DFT results

formula; symmetry; system; method; remark; result
Sb1 Sc4 Te3; Cmmm; -; DFT-r2SCAN; -; average volume per atom 25.6 A^3/atom
Ti8 Zn1; I4/mmm; -; WC; -; DOS within ~0.2 eV of EF 1.330 states/eV per atom
F4 La2 S2 Sr1; I4/mmm; -; SevenNet-l3i5 (machine-learned potential); -; E_form -3.43 eV per atom
Cd1 Hg4 Te5; I4̄; -; MS-PBEl; -; E_form -0.27 eV per atom
I1 N3 Rb2; P4/mbm; tellurium-for-iodine substitution, 1-in-8 replacement; TASK; doubtful: differences from other cells or methods may come from unequal k-meshes, smearings or other settings; largest atomic spin magnetic moment 0.473 μB
Al2 Ni1 Pd3 Zr2; P3m1; -; DFT-r2SCAN; -; E_form -0.79 eV per atom
As1 Cu1 O4 Pb1; P1̄; -; WC; -; theoretical bandgap energy 1.99 eV
enargite-type Cu₃SbS₄; -; beryllium-for-copper substitution (site 2 of 2), 1-in-12 replacement; r2SCAN+SOC; -; DOS within ~0.4 eV of EF 0.358 states/eV per atom
Mo2GaC; -; (10-10) film, about 8 Å thick, with Sn for the outermost Ga; HISS; -; DOS within ~0.2 eV of EF 0.398 states/eV per atom
HfZrMoIr; F-43m; -; optB88-vdW; -; DOS within ~0.4 eV of EF 0.793 states/eV per atom
NpAsS; P4/nmm; neutral H interstitial, 24-atom cell, from the pure elements; SevenNet-l3i5 (machine-learned potential); -; E_form 0.99 eV
Sb2 Se1 Te2; P1̄; neutral tellurium-site vacancy (site 1 of 3), 30-atom supercell, referenced to the pure elements; rev-vdW-DF2; -; E_form 1.29 eV
lutetium polonide; Fm3̄m; zirconium-for-lutetium substitution, 1-in-16 replacement; DFT-r2SCAN; -; substitution energy E_sub 1.16 eV
La2NiTiO6; R-3; (11-20) surface, 11.1 Å film; DFT-PBEsol; not the ground state; ionization potential (IP) 4.79 eV
Ir1 O3 Sr2; -; (100) film, ~7 Å thick, indexed on the ordered crystal's axes, outermost Ir replaced by Cu; DFT-PBEsol; doubtful; "spin polarization near the Fermi level 33.46 %; largest atomic spin magnetic moment 0.244 μB"
Ca3SiO5; P63mc; Cl substituting for O (site 3 of 3), 1 in 20; DFT-r2SCAN; -; "total magnetization of the cell 1 μB; largest atomic spin magnetic moment 0.073 μB"
Hg1 Na1 O4 P1; Cmcm; arsenic-for-oxygen substitution (site 2 of 2), 1-in-16 replacement; optB88-vdW; -; "total magnetization of the cell 1 μB; largest atomic spin magnetic moment 0.391 μB"
Mn2Ga2Si; -; (0001) film, about 10 Å thick (on the ordered crystal's own axes), with In for the outermost Ga; DFT (LDA); -; "DOS within ~0.2 eV of EF 0.791 states/eV per atom; spin polarization near the Fermi level 22.14 %; largest atomic spin magnetic moment 2.193 μB"
S5 Se3 Ta4; Cm; -; DFT (LDA); doubtful: it includes the strain energy of another functional's geometry; E_form -1.05 eV per atom
Ti3Co2Au3; P-62m; (10-10) surface, 17.6 Å film; DFT-r2SCAN; -; surface energy per unit area 2.46 J m⁻²
Ba1 Cu4 Se3; Cmcm; -; DFT-r2SCAN; -; theoretical energy gap between occupied and unoccupied states 0.083 eV
Pt3 S1 Se2 Te3; Cm; -; PET-MAD-S 1.6 (machine-learned potential); doubtful: it includes the strain energy of another functional's geometry; E_form -0.43 eV per atom
hexagonal tungsten disilicide; P6₂22; gold-for-tungsten substitution, 1-in-9 replacement; DFT-HSE06; -; theoretical energy gap between occupied and unoccupied states 0.000 eV
Fe3 Pt1(100) surface; I4/mmm; 3.7 Å thick; DFT-r2SCAN; -; surface energy per unit area 2.29 J m⁻²